Compound  Space group  experiment  Method  Remark  Formation energy [eV per atom]
NaCa₂BiO₅  Immm  -  DFT (PBEsol)  -  -1.91
La2ScAlO6  I4/m  -  r2SCAN meta-GGA  -  -3.76
Ti₃Nb₂Ru₃  Cmmm  -  r2SCAN meta-GGA  -  -0.48
CsAsH₄  C2  -  RPA@r²SCAN  doubtful: it includes the strain energy of another functional's geometry  0.01
Sr₂As₂O₂Se₃  C2/m  -  DFT (PBEsol)  -  -1.48
LiMgSeH  R-3m  -  HSE06 hybrid DFT  -  -0.83
BaMg₂  C2/c  BaMg2 (MgZn2 type (C14), P63/mmc): formation enthalpy -6.4 kJ/mol (298 K)  PET-MAD-S 1.6 (machine-learned potential)  -  -0.06
RuCo2CuRh2Al6  Pmm2  -  HSE06 hybrid DFT  -  -0.80
CaGeTe₂  Imma  -  HSE06 hybrid DFT  -  -0.87
Pb₅SnS₅Se  P3m1  -  r2SCAN meta-GGA  doubtful: it includes the strain energy of another functional's geometry  -0.63
BaAgAl₂  R-3m  -  DFT (PBEsol)  -  -0.22
AlBr₂I  C2/m  -  vdW-DF  -  -1.31